Calculated properties

According to DFT-r2SCAN, YSc₂Hf [C2/m] has a net magnetic moment μ of 0.0 μ_B/atom.
According to DFT-r2SCAN, FeIrS₄ [P2₁/c] has a net magnetic moment μ of 0.1 μ_B/atom.
According to DFT-r2SCAN, Sc₈RhCu₂ [C2/m] has a net magnetic moment μ of 0.0 μ_B/atom.
At the r²SCAN+rVV10 level, Y6RuTe5 [C2/m] shows a net magnetic moment μ of 0.0 μ_B/atom.
According to r²SCAN+rVV10, V₂S [P4/nmm] has a net magnetic moment μ of 0.0 μ_B/atom.
According to DFT-r2SCAN, ZrFeAl₄ [Pmma] has a net magnetic moment μ of 0.0 μ_B/atom.
At the r²SCAN+U level, ZnNiTiO4 [P4122] shows a net magnetic moment μ of 0.0 μ_B/atom.
Experimentally, FePd3 (Cu3Au type, Pm-3m) has a saturation moment per atom of 1 μB (approximate value). According to DFT-r2SCAN, FePd3 [Imm2] has a net magnetic moment μ of 1.1 μ_B/atom.
According to DFT-r2SCAN, TiNiIn [P6̄2m] has a net magnetic moment μ of 0.2 μ_B/atom.
According to r²SCAN+U, Ba6Co6O16F [Cm] has a net magnetic moment μ of 0.0 μ_B/atom.
At the DFT-r2SCAN level, CaIrAsO6 [P-31c] shows a net magnetic moment μ of 0.0 μ_B/atom.
At the r²SCAN+U+rVV10 level, RbCoSbCl₆ [P312] shows a net magnetic moment μ of 0.3 μ_B/atom.
According to DFT-r2SCAN, CsRh(HF₂)F₄ [P1̄] has a net magnetic moment μ of 0.1 μ_B/atom.
At the r²SCAN+U level, Li5TiCl8 [Cmmm] shows a net magnetic moment μ of 0.0 μ_B/atom.
At the DFT-r2SCAN level, Sc₄Ni₂PdAu [R3̄m] shows a net magnetic moment μ of 0.0 μ_B/atom.
At the DFT-r2SCAN level, Ag2Sc2NpS6 [C2/m] shows a net magnetic moment μ of 0.0 μ_B/atom.